Within r2SCAN+rVV10, N2H4(ads) on clean Pd(111) (0.95 intact molecules per nm²) is found to have a shortest N_ads–Pd_surf bond distance of 2.09 Å, a largest N-H bond length change upon adsorption of 0.012 Å and a largest change in d(N–N) from the free to the adsorbed molecule of 0.009 Å.